cubic BaSrZrPbO6 (space group F-43m, #216) by MACE-MPA-0+D3(BJ) (machine-learned potential) => E_form -2.68 eV atom⁻¹
rhombohedral AlIn3O6 (space group R3, #146) by PBEsol+D3 => effective mass of electrons 0.21 m_e
rhombohedral Al2InGaO6 (space group R3, #146) by DFT (LDA) (remark: doubtful: it includes the strain energy of another functional's geometry) => energy of mixing ΔE_mix (reference states: AlInO3 and AlGaO3, both in space group R3c) 17.06 meV per atom
InAlSSe, free-standing 2D crystal by DFT (r2SCAN) => mean 2D Young's modulus 68.33 N/m